Task: estimate the r²SCAN result for nickel digermanide (NiGe$_2$) [Cmcm].
Answer: B$_0$ 91 GPa

Q: What does r²SCAN give for Hf2N2Po [P42/nmc]?
A: The magnetic moment per atom is 0.0 μB/atom.

Q: What does r²SCAN give for Mg3Pt6HgGa2 [P3]?
A: The volume per atom is 16 Å³/atom.

Task: estimate the r²SCAN+rVV10 result for Rb2TeSe3 [P21/c].
Answer: ρ$_{calc}$ 4.14 g/cc, energy relative to the most stable decomposition products 24 meV/atom and cohesive energy 2.87 eV/atom